DFT results

Task: estimate the PBE result for the Ni2In-type MnCoGe (11-20) surface (film thickness 8.2 Å).
Answer: magnetization M 1.28 Bohr magnetons per atom

Task: estimate the PBE result for a neutral Zr vacancy (site 3 of 3) in HfZr3O8 (P1) (36-atom cell, from the pure elements).
Answer: ΔE_f 16.11 eV

Task: estimate the HSE06@PBE result for ordered KCl0.8I0.2 (C2/m, monoclinic).
Answer: theoretical largest energy gap near the Fermi level 4.519 eV and theoretical E_LUMO − E_HOMO 4.519 eV

Task: estimate the PBE result for the orthorhombic FeTe2 (001) surface (film thickness 3.8 Å) (remark: doubtful: it includes the strain energy of another functional's geometry).
Answer: surface energy σ 0.85 J/m²